Simulation summary

1. intermetallic Mo3Ag (P2/m): PBEsol frequency of the lowest Γ-point optical mode (negative values denote imaginary frequencies) 53.67 cm^-1
2. PNO (P-4): PBEsol average volume per atom 12.7 Å3/atom
3. intermetallic Co2RhAl3 (Cmmm): BLYP average DOS within approximately ±0.2 eV of the Fermi level 0.480 states/eV per atom
4. intermetallic Fe5Al3 (Im-3m): PBEsol frequency of the lowest Γ-point optical mode (negative values denote imaginary frequencies) 137.4 cm^-1
5. InGa3P2As2 (P-4m2): r2SCAN (remark: without LO-TO splitting) highest optical phonon frequency at Γ 356 cm^-1
6. Pt3Se4Te2 (P3m1), [11-20] axis strained uniaxially by +0.8%: r2SCAN+D3(BJ) average DOS within approximately ±0.2 eV of the Fermi level 0.288 states/eV per atom, ΔE vs. the undeformed cell 0.545 meV per atom, uniaxial stress σ (positive in tension) 0.969 GPa
7. intermetallic MgPd2Ag (P4/mmm), at the lattice parameters of MgPd2Zn: PBEsol phonon contribution to the basal-plane electrical resistivity at 300 K 2.773 micro-ohm cm, phonon resistivity ρ_ph parallel to c at T = 300 K 2.890 micro-ohm cm, e-ph coupling constant 0.111, conduction-electron mean free path at 300 K 41.48 nm
8. BaCaAg2AsP (C2/m): r2SCAN+D3(BJ)-ATM+SOC harmonic average of the effective mass of holes over crystal directions 0.091 m_e
9. GeSi3 (R3m): PET-OMAD-S (machine-learned potential) average volume per atom 20.6 Å3/atom
10. Ba2ZnSeO6 (Fm-3m): PBEsol compression modulus 131 GPa
11. Li2YSbTe4 (P2/m): r2SCAN (remark: doubtful) m_e* 0.27 m_e
12. MgLa2SiO6 (C2/m): MS1 E_form -3.29 eV atom⁻¹